Computed values

Calculations on SrZn(OH)4·H2O (space group P-1, #2) with the Bethe-Salpeter equation (on r2SCAN's bands) yield a BSE-calculated electron–hole binding energy of the lowest-lying spin-singlet exciton of 0.950 eV, a ΔEST of 282.4 meV, an oscillator strength of the first bright exciton along its strongest polarization direction of 2.717 per nm³, a total oscillator strength density of the lowest-lying bright exciton of 0.91 per nm³, an offset above S1 of the lowest singlet exciton that is not optically dark of 0.000 meV and a splitting between the lowest singlet and the lowest bright exciton of 0.000 meV. Calculations on GaSiO3 (space group P-31m, #162) with the Bethe-Salpeter equation (on r2SCAN's bands) yield a BSE-calculated electron–hole binding energy of the lowest-lying spin-singlet exciton of 0.430 eV, a ΔEST of 656.1 meV, an oscillator strength of the first bright exciton along its strongest polarization direction of 10.25 per nm³, a total oscillator strength density of the lowest-lying bright exciton of 3.42 per nm³, an offset above S1 of the lowest singlet exciton that is not optically dark of 0.000 meV and a splitting between the lowest singlet and the lowest bright exciton of 0.000 meV. Calculations on GeSb2O5 (space group Pnma, #62) with the Bethe-Salpeter equation (on r2SCAN's bands) yield a BSE-calculated electron–hole binding energy of the lowest-lying spin-singlet exciton of 0.258 eV, a ΔEST of 82.0 meV and an offset above S1 of the lowest singlet exciton that is not optically dark of 186 meV. With the Bethe-Salpeter equation (on r2SCAN's bands), we obtain for ordered Ba0.8Sr0.2O (space group R-3m, #166) a BSE-calculated electron–hole binding energy of the lowest-lying spin-singlet exciton of 0.445 eV, a splitting between the lowest singlet and the lowest bright exciton of 218 meV, a total oscillator strength density of the lowest-lying bright exciton of 0.55 per nm³, an oscillator strength of the first bright exciton along its strongest polarization direction of 0.8 per nm³ and a ΔEST of 24.9 meV. With the Bethe-Salpeter equation (on r2SCAN's bands), we obtain for Li2CdI4 (space group Pnma, #62) a BSE-calculated electron–hole binding energy of the lowest-lying spin-singlet exciton of 0.494 eV, a splitting between the lowest singlet and the lowest bright exciton of 0.000 meV, an offset above S1 of the lowest singlet exciton that is not optically dark of 0.000 meV, a total oscillator strength density of the lowest-lying bright exciton of 0.83 per nm³ and an oscillator strength of the first bright exciton along its strongest polarization direction of 2.5 per nm³. Calculations on AlPO4 (space group I-4, #82) with the Bethe-Salpeter equation (on r2SCAN's bands) yield a BSE-calculated electron–hole binding energy of the lowest-lying spin-singlet exciton of 1.503 eV, a ΔEST of 277.1 meV, an oscillator strength of the first bright exciton along its strongest polarization direction of 0.2 per nm³, a total oscillator strength density of the lowest-lying bright exciton of 0.11 per nm³, an offset above S1 of the lowest singlet exciton that is not optically dark of 950 meV and a splitting between the lowest singlet and the lowest bright exciton of 1068 meV. Calculations on Cu3Ta7O19 (space group P63/m) with the Bethe-Salpeter equation (on r2SCAN's bands) yield a BSE-calculated electron–hole binding energy of the lowest-lying spin-singlet exciton of 0.248 eV and an offset above S1 of the lowest singlet exciton that is not optically dark of 0.000 meV. Calculations on CaAl12O19 (space group P63/mmc, #194) with the Bethe-Salpeter equation (on r2SCAN's bands) yield a BSE-calculated electron–hole binding energy of the lowest-lying spin-singlet exciton of 0.454 eV and an offset above S1 of the lowest singlet exciton that is not optically dark of 454 meV.